Computed values

Calculations on an In atom (neighbours O at 2.08, 2.13, 2.13, 2.22 and 2.39 Å; nearest metal Zn at 3.13 Å; 2.81 Å from the defect) at an O vacancy holding one H (charge 0; as H on metal; the missing O was bonded to 3 In and 1 Ga; nearest metals In at 1.9 Å, Zn at 2.1 Å, In at 2.3 Å, Ga at 3.0 Å and Ga at 3.5 Å) in amorphous InGaZnO4 of low density (5.53 g/cm³) with r²SCAN (remark: a learned potential made the glass; this form is never the stable one in HSE06) yield a s-orbital spin population in the atom's PAW sphere of 0.010 electrons, a p-orbital spin population in the atom's PAW sphere of 0.005 electrons and a local d spin magnetization in the PAW sphere of 0.001 electrons.